Relaxed structures from a DFT study of the aqueous equilibrium [Sc(C2H5NO2)(OH)(H2O)4]²⁺ ⇌ [Sc(C2H4NO2)(OH)(H2O)4]⁺ + H⁺; ligand, in any protonation state: glycinate

They can include metastable forms and fragments. Learned potentials proposed many of the starting structures.

A dissolved species (2 C, 13 H, 1 N, 7 O and 1 Sc atoms, charge +1, singlet), relaxed in B3LYP-D4 in a continuum of water:
24
pbc="F F F"
Sc -0.144 -0.12 -0.474
N -0.031 -0.645 1.796
C 1.279 -1.197 2.164
C 2.349 -0.686 1.206
O 1.907 -0.176 0.109
O 3.55 -0.8 1.488
H -0.198 0.227 2.304
H -0.78 -1.282 2.073
H 1.568 -0.97 3.201
H 1.254 -2.293 2.059
O 1.118 0.557 -2.23
O -0.325 -1.968 -1.032
O -1.619 0.448 -2.18
O -2.268 0.001 0.345
O -0.223 2.061 0.075
H -2.507 0.449 1.172
H -1.106 -2.488 -1.263
H 0.814 1.239 -2.849
H -1.631 1.381 -2.451
H 0.424 2.677 -0.304
H 2.031 0.783 -1.989
H -2.894 0.321 -0.326
H -1.5 -0.056 -3.001
H -1.067 2.539 0.104

A dissolved species (2 C, 13 H, 1 N, 7 O and 1 Sc atoms, charge +1, singlet), relaxed in B3LYP-D4 in a continuum of water:
24
pbc="F F F"
Sc -0.999 -0.102 -1.458
N 1.903 -0.976 2.189
C 0.832 -0.094 2.72
C -0.185 0.27 1.646
O -1.119 1.028 1.982
O -0.007 -0.227 0.493
H 2.425 -0.524 1.426
H 1.519 -1.854 1.813
H 1.298 0.818 3.116
H 0.329 -0.618 3.543
O 0.808 -1.132 -2.282
O -1.746 0.5 -3.175
O -2.435 1.121 -0.303
O 0.388 1.706 -1.55
O -1.908 -1.835 -1.275
H -1.692 1.371 -3.588
H 0.949 -2.067 -2.064
H -2.068 1.227 0.622
H 1.143 1.769 -0.943
H -1.75 -2.485 -0.577
H 2.578 -1.221 2.927
H 1.678 -0.705 -2.216
H 0.707 2.023 -2.41
H -2.647 2.008 -0.633

A dissolved species (2 C, 11 H, 1 N, 6 O and 1 Sc atoms, charge +1, singlet), relaxed in B3LYP-D4 in a continuum of water:
21
pbc="F F F"
Sc -0.342 -0.222 0.612
N 1.435 0.642 -0.557
C 1.024 1.836 -1.316
C -0.483 1.836 -1.567
O -0.974 2.603 -2.403
O -1.172 1.026 -0.832
H 2.234 0.854 0.044
H 1.749 -0.092 -1.197
H 1.557 1.935 -2.273
H 1.243 2.737 -0.721
O -0.238 0.894 2.15
O -2.282 -1.073 1.197
O 1.032 -1.693 1.485
O -0.435 -1.864 -0.917
H -0.199 1.059 3.098
H -2.878 -0.601 1.8
H -2.844 -1.551 0.566
H 1.516 -2.354 0.963
H 1.604 -1.454 2.232
H -0.558 -2.792 -0.66
H -0.988 -1.727 -1.703

A dissolved species (2 C, 11 H, 1 N, 6 O and 1 Sc atoms, charge +1, singlet), relaxed in B3LYP-D4 in a continuum of water:
21
pbc="F F F"
Sc 0.969 0.981 1.01
N -1.711 -2.396 -1.357
C -0.245 -2.332 -1.14
C 0.146 -1.093 -0.365
O -0.732 -0.287 0.043
O 1.375 -0.891 -0.135
H -2.053 -1.59 -1.899
H -2.23 -2.407 -0.467
H 0.256 -2.332 -2.118
H 0.07 -3.226 -0.585
O 2.76 1.747 1.12
O -0.454 2.556 1.612
O 0.819 0.166 2.783
O 0.716 2.01 -0.995
H 0.029 -0.215 3.19
H -0.152 2.054 -1.427
H 3.273 2.163 0.414
H -0.976 3.045 0.955
H -1.966 -3.249 -1.875
H 1.135 2.873 -1.144
H -1.03 2.421 2.381

A dissolved species with 12 outer waters (2 C, 37 H, 1 N, 19 O and 1 Sc atoms, charge +1, singlet), relaxed in B3LYP-D4 in a continuum of water:
60
pbc="F F F"
Sc 0.585 -1.098 0.175
N 0.926 -1.899 2.355
C 2.348 -1.99 2.699
C 3.137 -0.979 1.881
O 2.538 -0.499 0.86
O 4.306 -0.687 2.206
H 0.463 -1.229 2.974
H 0.459 -2.795 2.5
H 2.548 -1.84 3.771
H 2.728 -2.988 2.428
O 1.674 -0.362 -1.592
O 0.806 -2.962 -0.524
O -1.088 -0.836 -1.368
O -1.466 -1.618 1.076
O 0.041 0.962 0.76
H -1.81 -1.125 1.873
H 0.297 -3.646 -0.054
H 1.296 -0.286 -2.501
H -1.117 0.042 -1.826
H 0.594 1.702 0.383
H 2.419 0.283 -1.523
H -2.053 -1.378 0.338
H -0.967 -1.508 -2.074
H -0.91 1.271 0.744
O -1.259 1.533 -2.666
H -2.165 1.736 -2.324
H -0.672 2.18 -2.246
O 0.127 0.932 3.545
H 0.228 1.065 2.574
H 0.2 1.814 3.938
O 3.611 1.542 -1.377
H 4.037 1.874 -2.181
H 4.344 1.357 -0.727
O -0.118 -2.83 -3.018
H -0.635 -3.614 -3.251
H 0.283 -3.01 -2.114
O 5.523 0.975 0.44
H 5.803 1.758 0.939
H 5.083 0.384 1.109
O 0.537 -0.299 -4.093
H -0.207 0.284 -3.849
H 0.213 -1.209 -3.929
O 1.562 2.936 -0.21
H 1.11 3.464 -0.885
H 2.32 2.507 -0.678
O -3.728 1.815 -1.525
H -4.222 2.665 -1.646
H -4.338 1.114 -1.801
O -2.473 1.771 0.941
H -2.797 1.119 1.59
H -3.016 1.679 0.125
O -1.17 -4.413 1.172
H -1.894 -4.849 0.699
H -1.414 -3.462 1.187
O -2.353 -0.121 3.099
H -2.792 -0.524 3.863
H -1.514 0.282 3.438
O -4.953 4.238 -1.799
H -5.714 4.361 -1.21
H -5.303 4.411 -2.688

A dissolved species with 12 outer waters (2 C, 35 H, 1 N, 18 O and 1 Sc atoms, charge +1, singlet), relaxed in B3LYP-D4 in a continuum of water:
57
pbc="F F F"
Sc 0.609 0.048 -0.258
N 2.523 0.968 -1.117
C 2.206 2.049 -2.059
C 0.815 1.865 -2.649
O 0.434 2.583 -3.586
O 0.081 0.966 -2.086
H 3.158 1.296 -0.387
H 3 0.202 -1.609
H 2.938 2.136 -2.877
H 2.196 3.012 -1.524
O 0.216 1.571 0.903
O -1.42 -0.753 0.082
O 1.882 -1.002 1.121
O 0.774 -1.88 -1.389
H -0.346 1.525 1.709
H -2.141 -0.101 0.346
H -1.775 -1.27 -0.659
H 1.812 -1.986 1.114
H 1.995 -0.719 2.072
H 0.88 -2.661 -0.796
H 0.007 -2.08 -2
O 2.485 2.253 2.313
H 2.473 1.473 2.899
H 1.7 2.091 1.734
O -3.184 1.042 0.819
H -2.836 1.87 0.383
H -4.118 0.962 0.572
O -0.518 -0.996 4.133
H -0.83 -1.333 4.986
H -0.744 -1.69 3.464
O -1.3 -2.296 -3.018
H -1.822 -1.456 -3.002
H -1.911 -2.986 -2.718
O 2.058 -0.25 3.672
H 2.685 -0.758 4.208
H 1.154 -0.529 3.968
O -2.446 0.212 -2.853
H -1.561 0.559 -2.582
H -2.979 0.246 -2.044
O -1.84 3.116 -0.211
H -1.897 3.147 -1.194
H -1.007 2.638 0.015
O -1.086 -2.705 2.065
H -1.302 -2.034 1.378
H -1.887 -3.242 2.169
O -2.205 3.23 -3.003
H -2.666 2.383 -3.132
H -1.292 3.036 -3.319
O -1.527 1.387 3.102
H -2.264 1.179 2.495
H -1.259 0.529 3.501
O 1.131 -3.574 0.72
H 0.309 -3.488 1.261
H 1.495 -4.456 0.889
O 3.106 -1.456 -2.897
H 2.299 -1.717 -2.402
H 3.746 -2.161 -2.72

A dissolved species with 12 outer waters (2 C, 39 H, 1 N, 20 O and 1 Sc atoms, charge +1, singlet), relaxed in B3LYP-D4 in a continuum of water:
63
pbc="F F F"
Sc 0.338 -0.268 -0.046
N 0.244 -0.986 2.211
C 1.412 -1.806 2.543
C 2.601 -1.343 1.716
O 2.326 -0.601 0.714
O 3.756 -1.709 2.018
H 0.237 -0.148 2.793
H -0.615 -1.488 2.434
H 1.671 -1.79 3.612
H 1.215 -2.853 2.265
O 1.794 1.697 -0.586
O -0.119 -2.188 -0.447
O -0.751 0.888 -1.677
O -1.955 -0.344 0.617
O -0.14 1.743 1.121
H -2.217 0.078 1.473
H -0.785 -2.618 0.111
H 1.588 2.135 -1.437
H -1.337 1.58 -1.29
H 0.599 2.241 0.717
H 2.766 1.533 -0.613
H -2.647 -0.065 -0.028
H -1.337 0.353 -2.272
H -0.962 2.145 0.761
O 1.494 -0.825 -1.963
H 0.991 -1.377 -2.588
H 2.069 -0.228 -2.503
O 4.488 1.307 -1.007
H 4.93 0.544 -0.546
H 5.08 2.066 -0.895
O -2.418 -0.601 -3.215
H -2.494 -0.315 -4.138
H -1.843 -1.413 -3.221
O -0.531 2.058 3.832
H -0.273 2.092 2.883
H -0.669 2.98 4.097
O 3.162 0.795 -3.412
H 3.732 1.025 -2.644
H 2.517 1.529 -3.473
O -2.391 2.633 -0.32
H -3.158 2.067 -0.551
H -2.58 3.513 -0.678
O -2.704 0.587 3.08
H -1.995 1.172 3.45
H -3.523 1.102 3.127
O -2.469 -2.964 1.242
H -2.425 -2.015 0.969
H -3.244 -3.328 0.788
O -2.718 -2.104 3.928
H -2.67 -2.526 3.045
H -2.732 -1.145 3.719
O 5.596 -0.84 0.219
H 6.407 -0.646 0.712
H 4.943 -1.157 0.901
O -0.597 -2.542 -2.965
H -0.465 -2.523 -1.959
H -0.636 -3.473 -3.226
O -3.917 0.456 -1.143
H -4.791 0.067 -0.995
H -3.557 0.031 -1.955
O 0.941 2.498 -3.156
H 0.561 3.367 -3.351
H 0.206 1.948 -2.799
